{"formula": "low-density a-InGaZnO₄ (ρ = 5.24 g/cm³)", "case": "O atom (bonded to 2 In and 1 Zn; to 2 In and 2 Zn without the defect; 2.71 Å from the defect) at interstitial H (charge -1; as a hydroxyl; nearest metals Ga at 2.4 Å, Zn at 2.5 Å, Ga at 2.6 Å, Zn at 2.6 Å and Zn at 3.0 Å)", "xc": "LAK on r2SCAN geometries", "remark": "such values missed their lab check; a learned potential made the glass; metals trap two of the electrons, and in HSE06 such forms are almost never as stable as charge +1; includes a lasting rearrangement of the glass", "¹⁷O NMR quadrupolar coupling parameter C_Q [MHz]": 3.69}